Calculated properties

Formula, System, Theory, Remark, Result
Rh(hfac)(CO)₂* → Rh(CF₃C(O)CC(CF₃)O)(CO)₂* + H* step on a rhodium(211) surface precovered with 11.2 boron atoms per nm², "1.78 nm² cell, hfac: hexafluoroacetylacetonate", r²SCAN+rVV10//rev-vdW-DF2, the same calculation in rev-vdW-DF2 missed its lab check on clean surfaces' barriers; the surface itself rearranges; the slab's lower magnetic state isn't used, forward activation barrier from the adsorbed reactant 1.01 eV; transition-state energy relative to the gas-phase reactant -2.95 eV
surface reaction CH₃CH₂I(ads) → C₂H₅(ads) + I(ads) on Ir(111) precovered with 1.9 ethylcyclopentadienyl groups per nm², surface cell area 1.61 nm², rev-vdW-DF2, this method missed its lab check on clean surfaces' barriers; further bonds break past the saddle, forward activation barrier from the adsorbed reactant 0.35 eV; reverse activation barrier from the separately adsorbed products 1.60 eV
the reaction N2H4* → 2 NH2* on Ru(0001) precovered with 2.9 tmm per nm², "1.02 nm² cell, tmm: trimethylenemethane", optB88-vdW//rev-vdW-DF2, the same calculation in rev-vdW-DF2 missed its lab check on clean surfaces' barriers, "forward activation barrier from the adsorbed reactant 0.33 eV; reverse activation barrier from the separately adsorbed products 2.10 eV; E_TS(covered) − E_TS(clean), both relative to the gas phase 1.16 eV"
the reaction MoH2Cp2* → MoH2(cyclo[CCHCHCHCH])(Cp)* + H* on Mo(110) precovered with 4.6 H per nm², 1.75 nm² cell, optB88-vdW//rev-vdW-DF2, "the same calculation in rev-vdW-DF2 missed its lab check on clean surfaces' barriers; an adsorbate's ring lies on the surface, and has nearly left its metal", forward activation barrier from the adsorbed reactant 0.98 eV